Relaxed structures from a DFT study of interstitial O near the interface of orthorhombic Hf0.5Zr0.5O2(100) on amorphous Al2O3

They can include metastable forms and reference structures, such as a clean host or a free molecule. Learned potentials proposed many of the starting structures, and made any amorphous part.

A periodic cell (Al54Hf25O182Zr25, charge -1, net moment 1 μB), relaxed in HSE06:
286
Lattice="11.3069 0 0 0.0483 11.343 0 0 0 24.4208" pbc="T T T"
O 6.205 1.588 0.096
O 7.11 3.958 0.051
O 3.613 8.163 0.107
O 7.535 8.66 0.095
O 4.479 10.77 0.072
O 1.38 3.387 0.158
O 4.7 4.483 0.225
O 8.627 6.094 0.161
O 10.073 10.059 0.384
O 8.964 2.175 0.476
O 11.136 6.45 0.504
O 1.807 10.986 0.5
Zr 6.404 11.101 0.948
Zr 1.914 1.634 1.129
Zr 4.147 6.374 1.052
Zr 8.862 4.236 1.15
Zr 11.106 8.303 1.229
Hf 1.076 5.057 1.412
Hf 3.251 9.729 1.448
Hf 9.863 0.61 1.548
Hf 5.531 3.03 1.464
Hf 7.562 7.203 1.5
O 3.778 1.831 1.773
O 8.151 10.951 1.953
O 10.647 4.041 2.061
O 1.54 8.61 2.069
O 5.939 6.172 2.218
O 9.453 7.913 2.403
O 5.098 10.196 2.418
O 0.412 1.136 2.476
O 2.795 5.639 2.511
O 7.304 3.397 2.559
O 6.044 1.207 2.719
O 3.858 7.997 2.717
O 1.617 3.395 2.776
O 8.372 5.657 2.782
O 10.558 10.286 2.864
O 0.385 6.422 3.079
O 7.115 8.534 3.106
O 2.653 10.948 3.093
O 9.387 1.763 3.2
O 4.881 3.952 3.202
Zr 8.803 9.652 3.71
Zr 4.36 0.601 3.753
Zr 11.142 2.888 3.774
Zr 6.597 5.103 3.849
Zr 2.119 7.431 3.784
Hf 7.549 1.805 4.104
Hf 3.072 4.071 4.106
Hf 9.894 6.369 4.064
Hf 5.335 8.62 4.069
Hf 0.809 10.9 4.09
O 3.2 2.013 4.608
O 7.73 11.074 4.644
O 10.042 4.348 4.651
O 5.441 6.589 4.663
O 0.979 8.871 4.661
O 4.712 10.342 5.029
O 0.174 1.293 5.106
O 2.416 5.823 5.112
O 9.235 8.101 5.069
O 6.94 3.517 5.176
O 8.123 5.81 5.345
O 5.831 1.258 5.426
O 1.331 3.555 5.403
O 3.563 8.099 5.36
O 10.415 10.379 5.446
O 8.891 2.044 5.791
O 4.301 4.254 5.831
O 11.129 6.583 5.803
O 2.113 11.127 5.801
O 6.607 8.78 5.859
Zr 1.978 1.816 6.407
Zr 8.774 4.06 6.41
Zr 4.223 6.325 6.38
Zr 10.991 8.632 6.412
Zr 6.55 10.817 6.493
Hf 10.038 0.661 6.718
Hf 0.968 5.155 6.732
Hf 7.737 7.311 6.698
Hf 3.214 9.694 6.683
Hf 5.504 2.869 6.761
O 6.072 5.98 7.093
O 3.77 1.78 7.322
O 10.623 3.967 7.28
O 1.529 8.565 7.301
O 8.416 10.979 7.306
O 4.847 10.433 7.584
O 0.497 1.146 7.738
O 2.735 5.705 7.709
O 9.43 8.031 7.747
O 7.282 3.397 7.754
O 8.558 5.591 7.933
O 3.967 7.983 8.002
O 10.684 10.217 8.039
O 6.159 1.147 8.094
O 1.629 3.438 8.071
O 0.365 6.351 8.433
O 6.898 9.52 8.447
O 9.442 1.833 8.485
O 4.922 3.95 8.514
O 2.653 10.806 8.501
O 7.072 7.525 8.675
Zr 4.372 0.561 9.029
Zr 6.644 5.205 8.974
Zr 2.15 7.397 9
Zr 11.138 2.892 9.063
Zr 8.886 9.811 9.097
Hf 9.866 6.438 9.342
Hf 0.845 10.832 9.316
Hf 7.627 1.895 9.413
Hf 3.134 3.999 9.391
Hf 5.421 8.424 9.494
O 5.213 6.359 9.866
O 0.969 8.819 9.939
O 3.196 1.96 9.952
O 10.155 4.426 10.022
O 7.852 11.279 10.102
O 2.411 5.733 10.249
O 0.218 1.21 10.308
O 7.066 3.636 10.319
O 9.312 8.177 10.411
O 4.769 10.324 10.502
O 8.112 5.897 10.556
O 10.341 10.462 10.647
O 5.753 1.364 10.734
O 1.328 3.472 10.738
O 3.547 8.045 10.686
O 6.823 8.912 11.048
O 8.954 2.105 11.174
O 11.104 6.658 11.175
O 2.13 10.932 11.214
O 4.31 4.193 11.281
Zr 1.881 1.569 11.543
Zr 11.073 8.776 11.649
Zr 8.638 4.175 11.651
Zr 4.074 6.237 11.676
Zr 6.529 10.877 11.68
Hf 0.77 5.077 11.836
Hf 7.903 7.424 11.967
Hf 3.399 9.542 12.112
Hf 10.002 0.635 12.174
Hf 5.309 2.705 12.244
O 5.897 6.87 12.313
O 10.46 4.162 12.675
O 2.298 5.931 12.742
O 8.451 10.705 12.742
O 3.407 1.957 12.804
O 1.509 8.547 12.8
O 0.375 1.657 12.935
O 7.089 3.38 12.955
O 8.31 5.715 13.111
O 9.686 8.1 13.138
O 11.125 10.371 13.12
O 6.093 0.893 13.221
O 5.203 9.768 13.202
O 3.806 7.681 13.449
O 7.399 8.249 13.845
O 9.422 2.001 13.915
Al 10.963 3.002 13.947
Al 5.626 7.823 13.873
O 2.878 10.439 13.907
O 1.365 3.862 13.959
Al 2.091 7.169 14.056
Al 8.675 9.514 14.086
Al 2.884 2.901 14.218
O 4.396 3.812 14.155
Al 1.205 9.923 14.192
Al 7.907 2.742 14.358
O 0.302 6.391 14.506
Al 7.67 5.76 14.748
Al 10.168 7.365 14.75
Al 6.405 0.318 14.844
O 5.92 6.092 14.781
Al 4.222 9.94 15.005
Al 4.466 5.193 15.204
O 1.575 8.438 15.297
O 7.778 10.543 15.282
O 8.067 4.153 15.419
Al 0.953 4.971 15.411
O 2.749 5.83 15.374
O 10.025 9.059 15.418
O 7.002 1.804 15.49
O 5.278 8.521 15.495
O 2.387 2.082 15.589
O 10.786 3.888 15.597
O 0.779 10.976 15.646
O 8.913 6.605 15.746
O 5.073 11.31 15.816
Al 1.671 0.886 16.519
O 3.246 9.925 16.529
Al 11.022 9.96 16.59
Al 9.35 4.002 16.651
O 4.445 4.904 16.956
Al 6.124 8.148 16.997
Al 2.208 8.638 16.952
Al 8.221 10.299 16.969
Al 7.326 1.984 17.185
O 1.161 5.221 17.233
O 9.076 2.334 17.266
O 7.858 8.628 17.346
O 6.647 6.46 17.43
O 9.823 10.906 17.449
Al 2.914 5.662 17.472
Al 4.344 10.987 17.496
Al 8.552 6.878 17.679
O 7.317 0.296 17.766
O 0.48 1.386 17.753
O 3.076 7.379 17.782
O 0.714 9.162 17.818
O 2.783 0.602 17.873
O 6.444 3.222 17.883
Al 5.939 4.857 17.907
O 5.345 9.41 17.935
O 8.972 5.076 17.995
Al 10.118 1.214 18.176
O 10.326 7.139 18.268
Al 0.209 5.84 18.601
O 5.061 0.303 18.997
Al 1.637 1.068 19.182
O 3.097 5.334 19.299
Al 0.04 8.326 19.311
Al 6.883 0.098 19.474
O 1.205 6.985 19.497
Al 4.989 9.203 19.617
O 5.858 4.932 19.674
O 7.976 6.802 19.724
O 10.169 2.08 19.76
O 1.659 2.825 19.753
O 10.838 4.708 19.767
Al 3.046 7.23 19.763
O 3.214 9.188 19.842
O 4.983 7.465 19.87
Al 9.03 5.126 19.956
O 0.522 11.176 19.991
O 8.731 0.145 20.074
O 9.829 8.893 20.14
Al 3.033 3.872 20.245
O 4.433 2.83 20.335
O 8.113 3.685 20.316
Al 6.303 6.452 20.345
Al 4.437 1.073 20.442
O 6.785 1.629 20.36
Al 0.058 3.172 20.403
O 6.391 10.011 20.362
O 2.758 0.53 20.514
Al 6.263 3.375 20.482
Al 8.575 1.952 20.64
Al 2.049 10.227 20.749
Al 10.232 10.585 20.667
O 0.821 8.927 20.974
Al 8.905 7.687 21.148
O 9.32 5.981 21.561
O 3.032 7.16 21.805
O 2.489 4.285 21.933
O 4.99 0.292 21.963
O 7.737 8.701 22.031
O 0.191 2.742 22.113
O 6.42 6.247 22.079
Al 6.307 10.291 22.114
O 6.225 3.516 22.291
O 8.723 2.055 22.404
O 0.462 6.348 22.442
Al 0.264 8.105 22.412
O 2.779 10.08 22.414
O 10.288 10.549 22.417
Al 2.12 5.894 22.647
O 5.293 8.879 22.554
Al 3.591 8.539 22.803
Al 1.766 2.968 22.91
O 9.859 7.974 22.891
Al 3.624 0.132 23.098
Al 6.592 7.771 23.111
Al 10.056 5.988 23.295
O 2.712 1.592 23.373
Al 7.29 2.492 23.406
Al 10.169 2.459 23.422
Al 6.052 4.977 23.413
Al 8.837 9.569 23.41
O 7.416 10.852 23.394
O 10.03 4.213 23.775
O 0.804 8.928 23.834
Al 0.234 10.667 23.826
O 11.122 1.084 24.229
O 5.915 6.677 24.327
O 2.424 5.818 24.37

A periodic cell (Al54Hf25O182Zr25, charge -2), relaxed in HSE06:
286
Lattice="11.3069 0 0 0.0483 11.343 0 0 0 24.4208" pbc="T T T"
O 6.193 1.601 0.07
O 7.109 3.978 0.063
O 3.612 8.172 0.112
O 7.558 8.64 0.091
O 4.479 10.763 0.071
O 1.384 3.393 0.164
O 4.69 4.498 0.196
O 8.629 6.095 0.195
O 10.069 10.062 0.384
O 8.924 2.182 0.454
O 11.131 6.463 0.496
O 1.8 10.999 0.498
Zr 6.395 11.138 0.956
Zr 1.905 1.643 1.139
Zr 4.141 6.386 1.058
Zr 8.847 4.253 1.198
Zr 11.087 8.304 1.248
Hf 5.541 3.054 1.445
Hf 1.066 5.074 1.427
Hf 7.539 7.2 1.535
Hf 3.239 9.745 1.46
Hf 9.851 0.627 1.553
O 3.774 1.809 1.767
O 8.139 10.983 1.939
O 10.651 4.041 2.06
O 1.533 8.628 2.052
O 5.894 6.171 2.244
O 9.438 7.921 2.424
O 5.075 10.255 2.44
O 0.41 1.151 2.484
O 7.283 3.422 2.55
O 2.788 5.665 2.52
O 6.053 1.238 2.684
O 3.855 8.036 2.723
O 1.635 3.416 2.781
O 8.323 5.671 2.82
O 10.503 10.313 2.856
O 4.826 3.938 3.146
O 0.371 6.423 3.063
O 7.09 8.596 3.061
O 2.641 10.967 3.106
O 9.398 1.804 3.183
Zr 4.361 0.663 3.714
Zr 8.769 9.678 3.74
Zr 11.169 2.898 3.809
Zr 2.112 7.453 3.788
Zr 6.451 5.137 3.943
Hf 7.57 1.865 4.079
Hf 3.053 4.109 4.138
Hf 9.864 6.378 4.074
Hf 5.332 8.724 4.082
Hf 0.771 10.893 4.081
O 3.199 2.031 4.62
O 10.028 4.351 4.641
O 0.856 8.819 4.572
O 7.688 11.153 4.614
O 5.518 6.771 4.7
O 0.165 1.295 5.13
O 2.442 5.86 5.108
O 9.207 8.112 5.07
O 4.729 10.44 5.087
O 7.011 3.547 5.154
O 5.798 1.391 5.37
O 1.338 3.566 5.404
O 8.093 5.854 5.386
O 3.554 8.206 5.362
O 10.329 10.383 5.427
O 4.656 4.533 5.597
O 8.875 2.025 5.805
O 11.107 6.568 5.802
O 6.668 8.94 5.794
O 1.903 10.934 5.793
Zr 2.076 1.676 6.426
Zr 8.749 4.107 6.391
Zr 4.242 6.471 6.388
Zr 11.031 8.635 6.382
Zr 6.453 10.98 6.404
Hf 10.016 0.633 6.731
Hf 5.474 3.007 6.745
Hf 0.937 5.119 6.739
Hf 7.771 7.468 6.697
Hf 3.262 9.801 6.805
O 3.679 0.512 7.078
O 3.51 2.876 7.275
O 10.518 3.983 7.297
O 6.099 6.358 7.257
O 1.528 8.554 7.265
O 8.277 10.88 7.32
O 2.757 5.665 7.635
O 7.3 3.435 7.747
O 9.55 7.993 7.745
O 0.536 1.1 7.779
O 5.228 10.078 7.914
O 6.029 1.249 8.037
O 8.489 5.713 7.979
O 3.912 7.952 7.997
O 10.64 10.229 8.029
O 1.382 3.573 8.182
O 0.388 6.328 8.441
O 9.398 1.744 8.48
O 5.048 4.154 8.522
O 7.244 8.461 8.512
O 2.682 10.462 8.733
Zr 4.35 0.445 9.032
Zr 6.696 5.228 9.008
Zr 2.14 7.391 8.985
Zr 11.062 2.861 9.099
Zr 8.843 9.727 9.058
Hf 3.14 3.929 9.159
Hf 9.91 6.434 9.343
Hf 0.805 10.784 9.336
Hf 7.576 1.869 9.388
Hf 5.417 8.571 9.413
O 3.162 1.885 9.826
O 5.428 6.557 9.859
O 0.886 8.762 9.931
O 10.113 4.408 10.024
O 7.71 11.188 9.97
O 2.503 5.698 10.164
O 7.089 3.614 10.332
O 0.179 1.177 10.354
O 9.309 8.135 10.429
O 8.113 5.901 10.565
O 4.758 10.328 10.569
O 10.314 10.427 10.639
O 5.764 1.363 10.73
O 3.531 8.051 10.67
O 1.348 3.44 10.757
O 6.8 8.916 11.038
O 8.925 2.04 11.151
O 4.4 4.212 11.22
O 11.134 6.618 11.184
O 2.09 10.908 11.264
Zr 1.897 1.563 11.517
Zr 4.113 6.238 11.589
Zr 8.654 4.166 11.65
Zr 11.061 8.744 11.651
Zr 6.541 10.879 11.701
Hf 0.827 5.047 11.83
Hf 7.878 7.421 11.962
Hf 3.4 9.524 12.122
Hf 10.047 0.625 12.152
Hf 5.345 2.739 12.207
O 5.906 6.835 12.35
O 10.49 4.134 12.654
O 2.354 5.927 12.707
O 8.456 10.693 12.71
O 3.435 1.978 12.75
O 1.503 8.53 12.806
O 0.417 1.638 12.944
O 7.118 3.386 12.961
O 8.336 5.709 13.109
O 9.68 8.082 13.141
O 11.11 10.349 13.13
O 6.121 0.907 13.223
O 5.216 9.782 13.229
O 3.817 7.702 13.444
O 7.4 8.252 13.845
O 9.45 1.988 13.901
Al 10.991 2.988 13.935
O 1.39 3.866 13.943
Al 5.631 7.808 13.885
O 2.88 10.43 13.916
Al 2.114 7.162 14.034
Al 8.693 9.509 14.066
Al 2.905 2.887 14.187
O 4.417 3.796 14.154
Al 1.208 9.908 14.185
Al 7.931 2.72 14.35
O 0.318 6.379 14.493
Al 7.687 5.737 14.741
Al 10.177 7.348 14.741
Al 6.417 0.31 14.837
O 5.94 6.076 14.805
Al 4.236 9.932 14.999
Al 4.48 5.177 15.199
O 1.588 8.422 15.297
O 7.802 10.54 15.268
O 8.097 4.133 15.413
Al 0.976 4.966 15.399
O 2.765 5.821 15.363
O 10.037 9.04 15.419
O 7.029 1.79 15.49
O 2.393 2.058 15.549
O 5.283 8.505 15.506
O 10.814 3.873 15.591
O 0.787 10.961 15.644
O 8.925 6.59 15.745
O 5.09 11.301 15.817
Al 1.683 0.876 16.503
O 3.261 9.92 16.531
Al 9.376 3.988 16.646
Al 11.034 9.942 16.587
Al 2.223 8.63 16.946
O 4.453 4.896 16.958
Al 6.135 8.14 17.002
Al 8.236 10.291 16.957
Al 7.346 1.978 17.182
O 1.175 5.22 17.229
O 9.097 2.324 17.269
O 7.87 8.622 17.34
O 6.659 6.454 17.443
O 9.839 10.893 17.446
Al 2.927 5.658 17.474
Al 4.358 10.984 17.492
O 0.493 1.38 17.744
Al 8.566 6.868 17.672
O 7.332 0.287 17.76
O 3.09 7.374 17.784
O 0.73 9.154 17.819
O 2.798 0.609 17.86
O 6.461 3.222 17.866
Al 5.949 4.851 17.91
O 5.359 9.406 17.942
O 9 5.069 17.989
Al 10.134 1.199 18.182
O 10.337 7.139 18.265
Al 0.218 5.838 18.597
O 5.074 0.31 18.99
Al 1.651 1.066 19.172
O 3.11 5.33 19.302
Al 0.051 8.323 19.313
Al 6.894 0.097 19.468
O 1.215 6.981 19.495
Al 5.001 9.195 19.622
O 5.872 4.924 19.679
O 7.99 6.793 19.728
O 10.19 2.079 19.76
O 1.673 2.823 19.752
O 10.853 4.711 19.772
Al 3.056 7.227 19.768
O 3.226 9.183 19.844
O 4.996 7.458 19.872
Al 9.045 5.127 19.962
O 0.531 11.172 19.981
O 8.75 0.146 20.058
O 9.837 8.889 20.14
O 4.446 2.828 20.347
O 8.129 3.683 20.307
Al 3.045 3.87 20.253
Al 4.447 1.07 20.44
O 6.801 1.627 20.355
Al 0.074 3.174 20.408
Al 6.317 6.446 20.351
O 6.397 10.017 20.362
O 2.768 0.525 20.499
Al 6.282 3.372 20.5
Al 8.592 1.952 20.636
Al 2.058 10.224 20.749
Al 10.243 10.581 20.667
O 0.828 8.925 20.974
Al 8.915 7.686 21.16
O 9.322 5.976 21.572
O 3.04 7.162 21.808
O 2.496 4.292 21.935
O 4.992 0.287 21.96
O 7.738 8.703 22.026
O 0.202 2.753 22.118
O 6.423 6.251 22.087
Al 6.312 10.289 22.118
O 6.261 3.52 22.299
O 8.745 2.058 22.393
O 0.466 6.353 22.439
Al 0.266 8.11 22.42
O 2.786 10.083 22.411
O 10.297 10.555 22.415
O 5.299 8.876 22.554
Al 2.122 5.9 22.654
Al 3.597 8.544 22.811
Al 1.775 2.978 22.92
O 9.858 7.976 22.885
Al 3.628 0.135 23.103
Al 6.603 7.774 23.125
Al 10.054 5.988 23.316
O 2.716 1.596 23.366
Al 7.338 2.502 23.438
Al 10.173 2.475 23.428
Al 6.055 4.982 23.417
Al 8.834 9.566 23.422
O 7.418 10.849 23.398
O 10.025 4.219 23.789
O 0.8 8.935 23.839
Al 0.228 10.672 23.835
O 11.11 1.096 24.238
O 5.921 6.684 24.343
O 2.414 5.828 24.377

A periodic cell (Al54Hf25O182Zr25, charge -2), relaxed in HSE06:
286
Lattice="11.3069 0 0 0.0483 11.343 0 0 0 24.4208" pbc="T T T"
O 6.197 1.597 0.097
O 7.106 3.967 0.057
O 3.607 8.166 0.107
O 7.542 8.65 0.083
O 4.473 10.772 0.068
O 1.377 3.391 0.157
O 4.694 4.487 0.222
O 8.626 6.093 0.162
O 10.069 10.058 0.385
O 8.943 2.179 0.466
O 11.132 6.453 0.496
O 1.802 10.994 0.495
Zr 6.391 11.119 0.962
Zr 1.91 1.641 1.138
Zr 4.143 6.381 1.058
Zr 8.853 4.242 1.163
Zr 11.1 8.301 1.238
Hf 1.07 5.061 1.416
Hf 5.527 3.041 1.472
Hf 7.56 7.207 1.503
Hf 3.245 9.738 1.451
Hf 9.853 0.616 1.555
O 3.774 1.844 1.765
O 8.142 10.958 1.944
O 10.642 4.039 2.053
O 1.531 8.625 2.071
O 5.94 6.17 2.209
O 9.442 7.919 2.396
O 5.09 10.204 2.413
O 0.404 1.144 2.476
O 2.785 5.645 2.51
O 7.3 3.405 2.565
O 6.039 1.212 2.718
O 3.847 8 2.705
O 1.608 3.402 2.775
O 8.369 5.666 2.789
O 10.545 10.298 2.866
O 0.369 6.439 3.069
O 7.106 8.542 3.09
O 2.647 10.96 3.086
O 9.376 1.772 3.195
O 4.875 3.959 3.204
Zr 8.792 9.658 3.717
Zr 4.363 0.603 3.772
Zr 11.131 2.899 3.782
Zr 2.108 7.441 3.788
Zr 6.595 5.115 3.864
Hf 7.54 1.804 4.127
Hf 3.066 4.076 4.111
Hf 9.878 6.394 4.084
Hf 5.33 8.615 4.067
Hf 0.802 10.91 4.095
O 3.188 2.017 4.599
O 10.027 4.365 4.647
O 5.395 6.575 4.637
O 0.974 8.882 4.665
O 7.727 11.073 4.653
O 4.704 10.335 5.016
O 0.171 1.308 5.102
O 2.402 5.83 5.109
O 9.259 8.136 5.059
O 6.938 3.53 5.181
O 3.545 8.104 5.347
O 5.821 1.264 5.422
O 1.323 3.567 5.397
O 8.109 5.855 5.366
O 10.424 10.4 5.453
O 8.895 2.055 5.782
O 4.278 4.244 5.834
O 11.124 6.591 5.804
O 6.589 8.741 5.822
O 2.106 11.14 5.792
Zr 1.974 1.83 6.407
Zr 8.771 4.077 6.411
Zr 4.205 6.328 6.373
Zr 10.966 8.645 6.423
Zr 6.551 10.768 6.541
Hf 10.04 0.679 6.724
Hf 0.957 5.165 6.741
Hf 3.191 9.697 6.676
Hf 5.492 2.86 6.767
Hf 7.671 7.31 6.803
O 6.044 5.956 7.07
O 3.756 1.776 7.315
O 10.638 3.95 7.267
O 1.52 8.561 7.301
O 8.423 11.033 7.307
O 4.798 10.475 7.549
O 0.499 1.143 7.741
O 2.73 5.715 7.713
O 7.273 3.394 7.756
O 9.402 8.021 7.754
O 8.602 5.536 7.925
O 3.992 7.992 7.979
O 10.65 10.206 8.041
O 6.142 1.155 8.108
O 1.637 3.444 8.069
O 6.885 9.518 8.309
O 0.358 6.361 8.434
O 9.443 1.862 8.49
O 4.91 3.926 8.512
O 2.628 10.794 8.508
O 7.095 7.252 8.804
Zr 4.358 0.544 9.03
Zr 6.633 5.197 8.988
Zr 2.169 7.412 8.996
Zr 11.146 2.896 9.064
Zr 8.763 9.801 9.065
Hf 9.849 6.444 9.339
Hf 0.809 10.825 9.308
Hf 7.62 1.91 9.407
Hf 3.136 4.005 9.396
Hf 5.526 8.378 9.439
O 5.121 6.306 9.845
O 3.197 1.96 9.946
O 0.975 8.821 9.94
O 10.209 4.432 10.045
O 7.853 11.309 10.112
O 0.217 1.21 10.312
O 2.378 5.737 10.252
O 7.066 3.63 10.35
O 9.313 8.181 10.406
O 4.79 10.316 10.493
O 8.166 5.853 10.607
O 5.745 1.365 10.743
O 1.344 3.461 10.735
O 3.549 8.048 10.668
O 10.344 10.465 10.659
O 6.888 8.937 10.984
O 8.971 2.11 11.181
O 11.097 6.679 11.169
O 2.14 10.933 11.216
O 4.297 4.192 11.294
Zr 1.891 1.568 11.54
Zr 11.07 8.784 11.635
Zr 8.663 4.157 11.68
Zr 4.063 6.244 11.66
Zr 6.53 10.888 11.669
Hf 0.764 5.093 11.782
Hf 7.924 7.416 11.953
Hf 3.409 9.54 12.08
Hf 10.016 0.628 12.154
Hf 5.319 2.713 12.238
O 5.908 6.901 12.27
O 10.496 4.176 12.689
O 2.278 5.912 12.745
O 8.455 10.717 12.743
O 3.418 1.957 12.801
O 1.512 8.545 12.795
O 0.382 1.659 12.934
O 7.091 3.388 12.973
O 8.33 5.721 13.136
O 9.691 8.103 13.139
O 11.126 10.37 13.131
O 6.096 0.893 13.223
O 5.216 9.753 13.185
O 3.811 7.665 13.435
Al 5.631 7.834 13.847
O 7.405 8.255 13.831
O 9.43 2.027 13.927
O 2.892 10.429 13.894
Al 10.979 3.005 13.955
O 1.386 3.823 14.039
Al 2.089 7.167 14.045
Al 8.685 9.518 14.072
Al 2.907 2.873 14.237
O 4.405 3.807 14.169
Al 1.219 9.916 14.177
Al 7.909 2.749 14.371
O 0.301 6.395 14.528
Al 10.16 7.359 14.746
Al 6.418 0.315 14.839
Al 7.665 5.764 14.755
O 5.918 6.099 14.761
Al 4.23 9.94 14.992
Al 4.467 5.2 15.195
O 1.586 8.437 15.292
O 7.79 10.541 15.28
O 8.047 4.158 15.442
Al 0.953 4.974 15.42
O 2.757 5.842 15.384
O 10.021 9.051 15.425
O 7.011 1.798 15.497
O 5.284 8.519 15.484
O 2.481 2 15.596
O 10.775 3.903 15.612
O 0.788 10.963 15.643
O 8.909 6.607 15.759
O 5.092 11.296 15.816
Al 1.697 0.85 16.522
O 3.252 9.927 16.519
Al 11.028 9.95 16.582
Al 9.342 4.009 16.656
Al 2.216 8.638 16.943
O 4.456 4.909 16.952
Al 6.128 8.149 16.986
Al 8.234 10.297 16.964
Al 7.33 1.98 17.19
O 1.173 5.217 17.241
O 9.079 2.337 17.268
O 6.648 6.462 17.425
O 7.859 8.631 17.351
O 9.837 10.907 17.446
Al 2.924 5.667 17.463
Al 4.355 10.979 17.492
O 0.498 1.386 17.742
Al 8.554 6.88 17.681
O 7.33 0.29 17.77
O 3.08 7.383 17.786
O 0.72 9.155 17.815
O 2.786 0.57 17.896
O 6.444 3.216 17.889
Al 5.948 4.855 17.904
O 5.344 9.402 17.935
O 8.963 5.077 18.005
Al 10.136 1.22 18.158
O 10.331 7.133 18.273
Al 0.219 5.838 18.605
O 5.07 0.305 18.992
Al 1.642 1.064 19.186
O 3.104 5.333 19.297
Al 0.045 8.325 19.311
Al 6.89 0.094 19.477
O 1.21 6.983 19.502
Al 4.992 9.197 19.619
O 5.869 4.931 19.673
O 7.978 6.806 19.724
O 10.175 2.07 19.753
O 1.663 2.822 19.753
O 10.841 4.703 19.764
Al 3.05 7.228 19.765
O 3.219 9.187 19.846
O 4.986 7.461 19.871
Al 9.033 5.126 19.956
O 0.526 11.174 19.99
O 8.728 0.137 20.089
O 9.833 8.893 20.136
Al 3.035 3.872 20.245
O 4.436 2.831 20.336
O 8.122 3.681 20.315
Al 6.309 6.452 20.346
Al 4.442 1.072 20.439
O 6.788 1.628 20.358
Al 0.059 3.167 20.401
O 6.388 10.011 20.362
O 2.762 0.531 20.52
Al 6.271 3.374 20.487
Al 8.579 1.946 20.64
Al 10.235 10.583 20.669
Al 2.053 10.226 20.752
O 0.823 8.927 20.974
Al 8.909 7.689 21.15
O 9.322 5.981 21.559
O 3.035 7.159 21.805
O 2.487 4.288 21.931
O 4.99 0.292 21.961
O 7.737 8.704 22.024
O 0.19 2.743 22.111
O 6.426 6.245 22.077
Al 6.307 10.292 22.117
O 6.236 3.517 22.295
O 8.726 2.055 22.401
O 0.463 6.351 22.438
Al 0.263 8.108 22.416
O 2.781 10.079 22.413
O 10.293 10.55 22.418
Al 2.12 5.896 22.649
O 5.294 8.877 22.55
Al 3.593 8.541 22.806
Al 1.764 2.972 22.912
O 9.857 7.975 22.883
Al 3.621 0.136 23.096
Al 6.595 7.771 23.109
Al 10.055 5.987 23.3
O 2.71 1.596 23.367
Al 7.305 2.495 23.424
Al 10.166 2.462 23.424
Al 6.048 4.978 23.418
Al 8.834 9.571 23.413
O 7.415 10.852 23.396
O 10.026 4.214 23.774
O 0.801 8.93 23.837
Al 0.23 10.67 23.834
O 11.11 1.089 24.232
O 5.905 6.681 24.32
O 2.42 5.822 24.371
